DFT results

Task: estimate the r²SCAN result for Ag3Pt5 (space group R-3m, no. 166).
Answer: theoretical density 17.03 g cm⁻³, mean nearest-neighbour (NN) spacing 2.798 angstrom, cell parameter a 5.597 angstrom and mean distance between the silver site and the 12 closest atoms 2.819 angstrom

Task: estimate the SOGGA result for FeCuNaTeSe (space group P3m1, no. 156).
Answer: density of states N(E) averaged over approximately EF ± 0.4 eV 0.731 states/eV per atom, degree of spin polarisation around EF -63.67 % and maximum spin magnetic moment on a single atom 3.150 μB

Task: estimate the r²SCAN result for AlPt2Pd2 (space group I4/mmm, no. 139) (on the lattice of Pd2Au2Al).
Answer: mean nearest-neighbour (NN) spacing 2.680 angstrom and mean distance between the platinum site and the 12 closest atoms 2.882 angstrom

Q: What does GGA-PBEsol give for VNi2AgS4 (space group P-42m, no. 111) (+2% biaxial strain in the (001) plane) (remark: doubtful: the average over energy may be far from the value at the Fermi level itself, and can even change the other way)?
A: The density of states N(E) averaged over approximately EF ± 0.2 eV is 0.794 states/eV per atom.

Q: What does PET-MAD-S 1.6 (machine-learned potential) give for Nb2AlW12 (space group I4/m) (+3% shear strain between [110] and [001])?
A: The strain energy per atom is 5.056 meV atom⁻¹ and the σ_shear is 3.398 GPa.

Q: What does GGA-PBEsol give for LiSeAsS (space group Cm, no. 8) (+1% biaxial strain in the (100) plane)?
A: The volume per atom is 20.0 A^3/atom.

Q: What does PET-OMat-S (machine-learned potential) give for Zn5Cd2S7 (space group R3m, no. 160)?
A: The C44 is 23.90 GPa, the Poisson's ratio νH in the Hill approximation is 0.309, the speed of sound (longitudinal, polycrystalline) is 4.834 km s⁻¹, the shear sound speed (polycrystalline) is 2.543 km s⁻¹ and the Debye temperature from elastic constants is 303.0 K.

Task: estimate the LDA result for GaFeMnV (space group P-43m, no. 215) (remark: doubtful: the result may owe much to the strain of another method's geometry).
Answer: density of states N(E) averaged over approximately EF ± 0.4 eV 0.891 states/eV per atom, degree of spin polarisation around EF -46.21 % and maximum spin magnetic moment on a single atom 1.726 μB

As measured, CdO (Fm-3m) has an optical gap of 2.5 eV.
Q: What does r²SCAN give for cadmium oxide (CdO) (space group Fm-3m, no. 225) (remark: doubtful: the gap is so narrow that the bands may be crossed or inverted)?
A: The calculated VBM–CBM gap is 0.04 eV.

Q: What does GGA-PBEsol give for AlMg5Ag4 (space group P4/mmm, no. 123)?
A: The formation energy from the elements is -0.18 eV atom⁻¹.

Task: estimate the PET-OMat-S (machine-learned potential) result for Co4Ir (space group C2/m, no. 12).
Answer: formation energy from the elements 0.04 eV atom⁻¹

Q: What does r²SCAN give for KLaF4 (space group P4/mmm, no. 123) (remark: doubtful)?
A: The hole effective mass mh* harmonically averaged over directions is 2.746 m0.